Computed values

According to r2SCAN+rVV10, the band of the bend of OH bonded to In and Zr (the lower in wavenumber of 2 such; one mode per cell) at the reacting site before the step O-ZrCl3* + H2O → O-ZrCl2(OH)* + HCl (earlier: ZrCl4 binds at O-H and loses Cl as HCl) on amorphous InGaZnO4 with 6.9 OH per nm² (1.2 nm² cell) (remark: such values missed their lab check in r2SCAN+rVV10; one small patch, and a learned potential made the glass; other bonds also changed, which the equation doesn't show) has an ω_harm of 1015 cm^-1 and a harmonic frequency with H replaced by D of 737 cm^-1.
According to DD-PBE0 on HSE06 geometries, substitutional Pd on the Zn site in ZnO (charge +1, spin 3/2, about C3v symmetry, nucleus: O with 4 Zn at 1.95 to 1.98 Å, 4.99 Å from the atom with the most spin, mean of 6 alike) has an isotropic ¹⁷O hyperfine constant A_iso of -0.75 MHz, an A_dip(¹⁷O) (A∥ = A_iso + 2A_dip) of -0.54 MHz, an electric quadrupole interaction constant eQV_zz/h of O-17 of -0.27 MHz and a ∫(ρ↑ − ρ↓) dV over the atom's Voronoi cell of 0.008 electrons.
According to ωB97M-V//ωB97X-D3(BJ), the gas-phase dissociation Pt(MeCp)Me2(NH2)⁺ → PtMe2(NH2) + MeCp⁺ (remark: not checked against measurements; a ground state's spin is unsure) has a dissociation energy at 0 K of 3.72 eV.
According to r2SCAN+rVV10//rev-vdW-DF2, the reaction Co(EtCp)2* → Co(cyclo[C(CHCH3)CHCHCHCH])(EtCp)* + H* on Si-terminated CoSi2(111) precovered with 2.0 (EtCp) per nm² (1.49 nm² cell) (remark: the same calculation in rev-vdW-DF2 missed its lab check on clean surfaces' barriers; the layer rearranges into a higher form than its reference, and a lower one may exist; the search may have missed a lower arrangement of the layer) has an activation energy from the adsorbed reactant of 1.61 eV, a transition-state energy referenced to the vapor-phase reactant of 0.60 eV and a ΔE_a,app (covered − clean), with gas-phase reference states of 1.22 eV.
According to binary-encounter-Bethe (BEB) theory on G0W0 levels//ωB97X-D3(BJ), gaseous CCl2BrI (name: bromodichloroiodomethane) (remark: not checked against measurements) has a total ionization cross section at an incident electron energy of 100 eV of 16.9 Å², a total ionization cross section at an incident electron energy of 200 eV of 12.7 Å², a total ionization cross section at an incident electron energy of 500 eV of 7.16 Å² and a total ionization cross section at an incident electron energy of 1000 eV of 4.26 Å².
At the r2SCAN meta-GGA level, C on As's site next to C on As's site in cubic BAs (space group F-43m) (charge 0, Cs symmetry, local vibrational mode: the 2nd highest of 12 found about its light atoms) (remark: the structure may be metastable in r2SCAN; a nearby empty level may soften the modes too much; further local modes may be missing) shows a harmonic vibrational wavenumber of 888 cm^-1, a harmonic vibrational frequency (64-site supercell, single k-point) of 883 cm^-1, a harmonic wavenumber for ¹²C → ¹³C isotopic substitution at both C sites of the defect of 867 cm^-1 and a mode frequency in the harmonic approximation with boron-10 substituted for one boron-11 atom 1.63 Å from the defect's carbon of 898 cm^-1.
At the r2SCAN+rVV10 level, the reaction B(C2H5)3(g) + H* → B(C2H5)2* + C2H6(g) (exchange with a surface group; the molecule's C atom bonds to the surface group's H atom, and the rest of the molecule stays on the surface) at a surface Al atom on H-covered AlN(0001) (H on three top atoms in four, 1.00 nm² cell) shows a Δμ_⊥ per cell (TS minus unreacted surface, positive toward vacuum) of 0.77 e Å and a Δμ_z per cell (z outward, surface after the step minus surface before, any gaseous product removed) of 0.59 e Å.
According to r2SCAN on r2SCAN+rVV10 geometries, a surface Ga atom (bonded to 3 N, and to N of the adsorbate; 0.1 Å below the adsorbate-free surface's top heavy atom) beside intact adsorbed HNMe2 on pristine GaN (10-10) facet (coverage 1.01 per nm²) has a Ga Bader charge (ground state) of 1.61 e and an atoms-in-molecules (AIM) charge on Ga with the core vacancy present and its charge counted of 1.93 e.
According to CCSD(T)//ωB97X-D3(BJ), the gas-phase insertion SnCl2 + SiCl2 → Sn(SiCl3)Cl has a ΔH_r(T = 298 K) of -105.4 kJ mol⁻¹.
At the rev-vdW-DF2 level, the transition state for B diffusion into Al/Co-terminated CoAl(110) (1.5 B atoms/nm², between its most stable site up to 2.15 Å deep and that 2.15 to 4.3 Å deep) shows a ν_⊥(B) (lower of two modes perpendicular to the path, fixed host) of 658 cm^-1 and an upper transverse-mode frequency of boron in the rigid-lattice approximation of 771 cm^-1.
At the GGA-PBEsol level, polar orthorhombic (Pca21) Hf0.5Zr0.5O2 with Ge on 6.25% of the cation sites and Ti on 6.25% of the cation sites (stress-free, one quasi-random Hf14Zr14Ge2Ti2O64 cell, uniform polarization reversal with the polar and spacer layers swapping roles) (remark: not checked against measurements; another path to the same state is lower) shows a ferroelectric switching barrier of 39.2 meV per formula unit.
According to HSE06 on r2SCAN geometries, a Ga atom (bonded to 5 O; 2.38 Å from the defect) at interstitial H (charge +1; as a hydroxyl; nearest metals Ga at 2.4 Å, Ga at 2.4 Å, Ga at 2.6 Å, Zn at 2.7 Å and Zn at 3.1 Å) in amorphous Ga-Zn oxide (Ga:Zn = 5:1) (remark: such values missed their lab check; a learned potential made the glass) has a ⁷¹Ga QCC (C_Q) of 13.1 MHz.
At the HSE06-D3(BJ) on r2SCAN+rVV10 geometries level, a bilayer of GaSe-type In2SeTe (Se-In-In-Te from the bottom) in AbbA AbbA stacking (sites lettered from the bottom, anions in capitals) (remark: not checked against measurements; sensitive to the layer spacing, which this method didn't relax) shows an E_rel (reference: AbbA BccB stacking) of 159.48 meV per unit cell.
According to GGA-PBEsol, the band of the C-C stretch of CH2 bonded to C and two Mo (mixed with the wag of CH2 bonded to C and two Mo; one mode per cell) at the reacting site after the step Et* → CH2=CH2* + H* (earlier: Et is adsorbed alone) on clean Mo(110) surface (1.1 nm² cell) (remark: such values missed their lab check in r2SCAN+rVV10; the product may have lower forms) has an ω_harm of 962 cm^-1.
At the DFT-LDA level, polar orthorhombic (Pca21) Hf0.5Zr0.5O2 with Zn on 3.12% of the cation sites and compensating vacancies on 1.56% of the O sites (clamped to the polar phase's (111) plane at +2% biaxial strain, in its own lowest orientation, one quasi-random Zr16Hf15ZnO63 cell) (remark: not checked against measurements) shows a pseudocubic short-axis length of 5.039 Å, a second-longest pseudocubic lattice parameter of 5.053 Å and a max(a_pc, b_pc, c_pc) of 5.238 Å.
At the ωB97M-V/SMD//B3LYP-D4 level, the fourth transition state in the aqueous cleavage of the Si-O bond of Si(OH)2-O in the ring Si(OH)2O(SiH2O)3 (a cluster model of SiO2) by HF (3 further explicit waters, etchant at 1 mol/L, associative path; at this point: Si-O breaks) shows a bond order (Wiberg) of the Si–O linkage to the departing fragment of 0.25, a q_IAO(central Si) of 1.95 e and an intrinsic atomic orbital (IAO) charge of the departing oxygen of -0.86 e.
At the GGA-PBEsol level, wurtzite GaN co-doped with Ca (16.7% of cation sites) and Zr (16.7% of cation sites) ((0001) film at +2% biaxial strain, one quasi-random Ga32Ca8Zr8N48 cell, single domain) (remark: not checked against measurements) shows an elastic stiffness constant C11 of 217 GPa, an elastic stiffness constant C12 of 107 GPa, an elastic stiffness constant C13 of 98 GPa, an elastic stiffness constant C33 of 174 GPa and an elastic stiffness constant C44 of 69 GPa.
At the rev-vdW-DF2 level, the band of the Si-O stretch of O bonded to Hf and Si (one mode per cell) at the reacting site after the step O-H* + SiMe3(NMe2) → O-SiMe3* + HNMe2 on amorphous HfO2 with 6.7 OH per nm² (1.2 nm² cell) (remark: not checked against measurements; one small patch, and a learned potential made the glass; the product may have lower forms) shows an absolute IR intensity A per cell (E-field perpendicular to the surface) of 240 km/mol.
At the DD-RSH-CAM level, the Ar interstitial in hawleyite (CdS) (remark: a lower state may be missing; this method missed its lab check) shows a single stable charge state of the dopant of 0.00 e.
At the PBE0-D3(BJ)//ωB97X-D3(BJ) level, the gas-phase dissociation CoCp(NCMe) → CoCp + MeCN (NCMe: acetonitrile) (remark: not checked against measurements; a ground state's spin is unsure) shows a bond dissociation energy (BDE) at 0 K of 1.57 eV.
According to r2SCAN meta-GGA, an O atom (bonded to 2 In and 2 Ga; 2.60 Å from the defect) at an O vacancy holding two H (charge 0; as two H on metals; the missing O was bonded to 1 In and 2 Ga; nearest metals Ga at 1.8 Å, In at 2.2 Å, Ga at 2.4 Å, Ga at 3.4 Å and Ga at 3.8 Å) in amorphous In-Ga-Zn oxide (In:Ga:Zn = 2:3:1) (remark: such values missed their lab check; a learned potential made the glass) has a ¹⁷O quadrupolar coupling constant C_Q of 2.31 MHz and an EFG asymmetry parameter η of 0.69.
According to r2SCAN meta-GGA, monolayer GaInSe2Te in the α-In2Se3 structure (bottom to top: Se-Ga-Te-In-Se) (relaxed from a polar start, fourfold metal below and sixfold above) (remark: not checked against measurements; rough, as the gap is nearly or fully closed; another form is lower than the polar one) has a valence band edge E_v relative to the vacuum above the top surface of -5.643 eV and a conduction band edge with respect to the vacuum level above the slab of -5.652 eV.
At the G0W0@ωB97X-D3(BJ)//ωB97X-D3(BJ) level, gaseous BiO (name: bismuth monoxide) (remark: not checked against measurements) shows a vertical ionization energy from occupied level 7 (counted from the HOMO, degenerate levels as one) of 17.5 eV, a vertical ionization energy from occupied level 8 (counted from the HOMO, degenerate levels as one) of 18.3 eV, a vertical ionization energy from occupied level 9 (counted from the HOMO, degenerate levels as one) of 26.7 eV and a vertical ionization energy from occupied level 10 (counted from the HOMO, degenerate levels as one) of 27.2 eV.
According to rev-vdW-DF2 on r2SCAN+rVV10 geometries, the reaction Si-O + H2 → Si-H + H-O of one molecule with one Si-O bond in borosilicate glass with an atomic ratio B:Si = 4:15 (modeled as Si30B8O72) (at one 1.63 Å bond picked for a low transition state and for a low product, with the attacked Si bonded to 4 O, and the leaving O to 1 B and 1 Si at an angle of 137° to the bond) (remark: the same calculation in r2SCAN+rVV10 missed its lab check on reaction energies; the glass is a bond-switching model) has a reaction energy relative to the gas-phase molecule and the pristine glass (negative = exothermic) of 0.58 eV.
According to r2SCAN meta-GGA, a Zn atom (bonded to 4 O; 3.85 Å from the defect) at an O vacancy holding one H (charge +1; as H on metal; the missing O was bonded to 3 In and 1 Zn; nearest metals In at 2.2 Å, In at 2.3 Å, Zn at 2.5 Å, In at 2.6 Å and Ga at 3.3 Å) in amorphous In-Ga-Zn-O (In:Ga:Zn = 4:1:1) (remark: not checked against measurements; a learned potential made the glass; without the cell's charged background, about 0.2 eV higher per unit of positive charge; with the core hole its sign may differ) has an initial-state Zn 1s core-level shift (CLS) from the mean Zn binding energy in the defect-free film of 0.23 eV and an initial-state chemical shift of the Zn 1s XPS binding energy from the same atom's defect-free value of 0.24 eV.
According to HSE06 on r2SCAN geometries, a Ga atom (bonded to 5 O at 1.92 to 2.04 Å) in amorphous In-Ga-Zn-O (In:Ga:Zn = 1:2:1) (defect-free, quenched sample 8) (remark: such values missed their lab check; a learned potential made the glass) has a ⁷¹Ga QCC (C_Q) of 21.0 MHz.
According to optB88-vdW//rev-vdW-DF2, the reaction Ni(acac)2* → Ni(acac)* + acac* on Al-terminated Ni2Al3(10-11) (acac: acetylacetonate) (remark: the same calculation in rev-vdW-DF2 missed its lab check) has an activation energy from the adsorbed reactant of 0.15 eV and a transition-state energy referenced to the vapor-phase reactant of -5.61 eV.
At the optB88-vdW//rev-vdW-DF2 level, atomic I adsorbed on Si-terminated PtSi(011) (axes b < a < c) precovered with 17.7 Pt per nm² (1.58 nm² cell) (remark: the same calculation in rev-vdW-DF2 missed its lab check on clean surfaces) shows an adsorption energy E_ads (negative = bound) of -2.89 eV and an adsorption energy difference from the bare surface (positive if weaker) of -0.17 eV.
At the PBEsol on HSE06 geometries level, substitutional Ge on the Ga site neighboring substitutional Zn on the Ga site in β-Ga2O3 (space group #12) (charge +1, spin 1/2, on the Ga site with 4 O at a mean 1.84 Å and the Ga site with 4 O at a mean 1.84 Å, about C1 symmetry, nucleus: Ge with 4 O at 1.74 to 1.78 Å, part of the defect, 4.73 Å from the atom with the most spin) (remark: the isotropic part lacks core polarization) shows an isotropic hyperfine coupling A_iso of the ⁷³Ge nucleus of 0.23 MHz and a ⁷³Ge axial hyperfine parameter b (defined by A∥ = a + 2b) of -0.02 MHz.
According to optB88-vdW//rev-vdW-DF2, NiCp2 adsorbed on Ni/Si-terminated NiSi(111) precovered with 5.2 Cl per nm² (1.54 nm² cell) (remark: the same calculation in rev-vdW-DF2 missed its lab check on clean surfaces; the layer rearranges into a higher form than its reference, and a lower one may exist; the search may have missed a lower arrangement of the layer) has an adsorption energy E_ads (negative = bound) of -1.30 eV and an adsorption energy difference from the bare surface (positive if weaker) of 0.61 eV.
According to LAK on r2SCAN geometries, an H atom (neighbours Ga at 1.62 Å (which has 5 O), In at 2.07 Å (5 O); nearest O at 2.32 and 2.38 Å) at interstitial H (charge -1; as H on metal; nearest metals Ga at 1.6 Å, In at 2.1 Å, Ga at 2.8 Å, Ga at 2.8 Å and Ga at 2.8 Å) in amorphous In-Ga oxide (In:Ga = 1:2) (remark: such values missed their lab check, which had only other elements; a learned potential made the glass; usually not the lowest form at this charge) has a ²H quadrupolar coupling constant (C_Q) of 0.055 MHz and an EFG asymmetry parameter η of 0.48.
At the HSE06 hybrid DFT level, substitutional P on the O site in cubic Y2O3 (remark: an unsure finite-size correction; the host's gap may be too narrow; not checked against measurements) shows an E(7+/5+) - E_VBM of 1.10 eV and an E_CBM - E(7+/5+) of 4.55 eV.